rupture of the Si–N linkage of Si(CH3)(NH2)2-NHSiH3 (a molecular model of SiCN) on attack by HF together with HCl in water, reactants plus 3 explicit H2O, preformed etchant complex conc. 1 M, associative mechanism
functional: ωB97M-V/C-PCM//B3LYP-D4
remark: this method missed its lab check; in ωB97M-V/SMD it lies below a neighboring minimum, so is no barrier from that side
TS2 free energy vs. free reactants (2 H transfers, 25 °C): -53.2 kJ mol⁻¹
TS3 free energy referenced to the free reactants (H transfer, 25 °C): -55.0 kJ mol⁻¹

hydroxylated monoclinic HfO2(001) surface (7.6 bridging OH/nm²), surface O atom (bonded to Hf, and to Hf of the adsorbate; 0.7 Å above the adsorbate-free surface's top heavy atom) beside the adsorbed product of the step O-H* + (O)2Hf(NMe2)2* → (O)3Hf(NMe2)* + HNMe2 (earlier: Hf(NMe2)4 binds at O-H and loses NMe2 as HNMe2, then the grafted group loses NMe2 as HNMe2 to another O-H), adsorbate coverage of 0.95 per nm²
functional: r²SCAN ΔSCF on r²SCAN+rVV10 geometries
remark: its lab check passed, but had no case like this; the product may have lower forms
EB(O 1s) (adsorbate-free surface E_vac = 0, calibrated to one experimental line): 534.27 eV
O 1s binding energy shift relative to the substrate peak: -1.03 eV
ΔBE_initial(O 1s) vs. substrate peak: -1.12 eV
O 1s XPS shift due to final-state effects, measured from the substrate's own peak: 0.09 eV

gas-phase dissociative ionization e⁻ + TeCl(NEt2) → TeCl + NEt2⁺ (rearranged) + 2 e⁻
functional: PBE0-D3(BJ)//ωB97X-D3(BJ)
remark: not checked against measurements
thermochemical reaction threshold ΔE(0 K): 7.07 eV

polar orthorhombic (Pca21) ZrO2 with Be on 3.12% of the cation sites and compensating vacancies on 1.56% of the O sites, (111) film at +2% biaxial strain, one quasi-random Zr31BeO63 cell, lowest unconstrained path found for polarization reversal in 32 formula units
functional: LDA
remark: not checked against measurements
energy barrier for polarization reversal: 11.9 meV per formula unit

GaEt3 adsorbed on W(110), with half a layer of O in threefold hollows (2×1), coverage 0.88 per nm², intact
functional: r²SCAN+rVV10
deformation energy of the surface: 0.04 eV
E(adsorbate in adsorbed geometry) − E(relaxed free adsorbate): 0.18 eV
adsorbate-surface interaction energy E_int at the adsorbed geometry: -1.38 eV
nonlocal vdW term of the adsorption energy: -0.75 eV

a-In–Ga–Zn–O with cation ratio In:Ga:Zn = 1:3:2, no defects introduced
functional: LAK on r²SCAN geometries
remark: such values missed their lab check, which had only other elements; a learned potential made the glass
mean absolute ¹¹⁵In quadrupolar coupling constant C_Q averaged over 8 quenched samples: 206 MHz
lowest per-sample mean magnitude of the ¹¹⁵In nuclear quadrupole coupling constant C_Q across 8 quenched samples: 175 MHz
average magnitude of the ¹¹⁵In quadrupole coupling constant C_Q, highest of 8 melt-quenched structures: 248 MHz
1σ quench-to-quench scatter of the mean absolute C_Q of ¹¹⁵In (8 quenched samples): 21 MHz

Zr-N cleavage by aqueous OH⁻ etchant on surface-oxidized Zr nitride (surface cluster model ZrF3-NHZr(OH)3), 3 additional explicit water molecules, 1 M etchant, hydrolysis
functional: ωB97M-V/C-PCM//B3LYP-D4
remark: this method missed its lab check; the change with temperature is unreliable; the metal has fewer neighbors than in many solids, so may react far more easily than its film; the metal may hold too few waters; ωB97M-V's barriers on metals are below measured ones; forms with a further bridge, which can be much lower, were left out
log₁₀(k_TST/s⁻¹) per bond (80 °C, [etchant] = 1 M): -2.4

reaction Al(N(CH3)2)(dmap)* → Al(dmap)* + N(CH3)2* on Al/Cu-terminated η2-CuAl(001) (axes b < c < a), dmap: 1-dimethylamino-2-propoxide
functional: harmonic transition-state theory on RPBE//rev-vdW-DF2
base-10 logarithm of the forward reaction rate constant in s⁻¹ at 200 °C: 4.0
base-10 logarithm of the forward reaction rate constant in s⁻¹ at 300 °C: 5.7
base-10 logarithm of the forward reaction rate constant in s⁻¹ at 400 °C: 7.0
log₁₀(k_−1/s⁻¹), reverse step, per site with θ = 1 for each reacting adsorbate, T = 300 °C: 6.1

interstitial H near the interface of Si2N2O on Si(001), 1.3 Å into the Si from interface 2, bonded to 2 Si at charge +1, bonded to 1 Si at charge -1
functional: HSE06
remark: one site in one model; this method missed its lab check; includes rebonding
unrelaxed charge transition level (0 → +1, initial-state geometry) with respect to the valence band top of Si: 0.23 eV
E_relax after vertical transition (0 → +1): 0.63 eV
ΔQ (+1/0): 3.0 amu^½ Å

3C-SiC [F-43m], Ir on Si's site, 3C polytype, charge 0, spin 1/2, about Cs symmetry, nucleus: Ir with 4 C at 1.99 to 2.00 Å, part of the defect and with the most spin
functional: DD-PBE0 on HSE06 geometries
remark: transition-metal guests' couplings missed their lab check; probably depends on the cell's size; much of the isotropic part may be the PAW potential's error; the PAW potential made test molecules' isotropic parts too large; the orbital term is left out, and may be large; the isotropic part lacks core polarization
Fermi contact hyperfine coupling of ¹⁹³Ir: -15.9 MHz

Ni(C7H18P2)2(cr) (SMILES code CP(C)CCCP(C)C for C7H18P2), molecular crystal, sp. gr. C2/c, Z(primitive) = 2
functional: rev-vdW-DF2
mean Ni–P bond distance: 2.146 angstrom
shortest nonbonded H...H distance between molecules: 2.09 angstrom
smallest intermolecular C–H separation: 2.93 angstrom
shortest nonbonded C...C distance between molecules: 3.76 angstrom

Ir(cyclo[CCH2CH2CHCHCH2CH2CH])* → Ir* + cyclo[CCH2CH2CHCHCH2CH2CH]* on Ir(111) with 3.9 N/nm² preadsorbed, slab cell with a surface area of 1.03 nm²
functional: harmonic transition-state theory on rev-vdW-DF2
remark: this method missed its lab check on clean surfaces' barriers; a lower path may have been missed; DFT didn't follow the whole path; the saddle is mainly another motion than the bond's breaking
base-10 logarithm of the forward reaction rate constant in s⁻¹ at 200 °C: -18.0
base-10 logarithm of the forward reaction rate constant in s⁻¹ at 300 °C: -12.4
base-10 logarithm of the forward reaction rate constant in s⁻¹ at 400 °C: -8.6